{"compound": "the reaction BH2OC(CF3)(CHC(CF3)(O))* → hfac* + BH2* on Rh(211)", "system": "hfac: hexafluoroacetylacetonate", "method": "harmonic transition-state theory on rev-vdW-DF2", "remark": "this method missed its lab check on barriers; a lower, chelated state may have been missed", "log10 of the forward rate constant in s⁻¹ (200 °C)": -0.5, "log10 of the forward rate constant in s⁻¹ (300 °C)": 1.9, "log10 of the forward rate constant in s⁻¹ (400 °C)": 3.6}